Within WC, a neutral H interstitial in Cu3Al (P63/mmc) (24-atom cell) is found to have a density of states within about 0.4 eV of the Fermi level of 0.290 states/eV per atom. The Ge_Si defect in tetragonal CaRuPtSi2 (I-4m2, #119) (site fraction 1/10) was studied in rev-vdW-DF2 (remark: doubtful: it includes the strain energy of another functional's geometry), where its substitution energy equals 0.5 eV.